DFT results

With vdW-DF2, we obtain for CH2F2 adsorbed on a bare CoSi2(111) slab with a Si-Co-Si surface trilayer (adsorbed as the whole molecule, 0.91 per square nanometre) (remark: not checked against measurements) an adsorption energy (negative if bound) of -0.19 eV.
Calculations on a C atom (in C3H7Cl2Si; bonded to 2 H, C and Si) of reacted Si(nPr)Cl3 (split into C3H7Cl2Si (on O) and Cl (on Mo)) on Mo(110), with half a layer of O in threefold hollows (2×1) (coverage 0.89 per nm²) with PBEsol ΔSCF on r²SCAN+rVV10 geometries (remark: its lab check passed, but had no case like this; other products may be lower) yield a core-level C 1s binding energy (from the Fermi level, calibrated to one measured line) of 284.53 eV.